Simulation summary

NbMoCN [Pmm2] by r2SCAN meta-GGA -> intrinsic resistivity at 300 K 18 μΩ-cm